Computed values

* gas-phase dissociation TeCl(OMe) → Te(OMe) + Cl: CCSD(T)//ωB97X-D3(BJ) (remark: not checked against measurements) bond cleavage energy at 0 K 2.72 eV
* gas-phase dissociation WOF4(NHMe2) → WF4(NHMe2) + O: r2SCAN-D4//ωB97X-D3(BJ) (remark: not checked against measurements) bond cleavage energy at 0 K 7.67 eV